compound & system & method & remark & O IAO charge (ground state) [e] \\
\hline
HfO$_{2}$/SiO$_{2}$/Si(001) & O atom (bonded to 2 Si at 1.63 Å with an angle of 135°; 2.9 Å into the amorphous SiO2 from the Si/SiO2 interface at the channel's upper face) in a stack & HSE06 hybrid DFT & one small model of the interface & -0.92 \\
amorphous SiO$_{2}$ capped with amorphous HfO$_{2}$ & O atom (bonded to 1 Si at 1.59 Å and 1 Hf at 2.10 Å with an angle of 127°; 0.6 Å into the amorphous HfO2 from the interface) in a stack & HSE06 hybrid DFT & one small model of the interface & -0.91 \\
SiO$_{2}$/Si(001) (model 3) & O atom (bonded to 2 Si at 1.60 to 1.64 Å with an angle of 149°; 3.0 Å from the defect's centre; 4.2 Å into the amorphous SiO2 from the interface) at interstitial H (charge -1; 4.5 Å into the amorphous SiO2 from the interface) in a stack & HSE06 hybrid DFT & one small model of the interface & -0.93 \\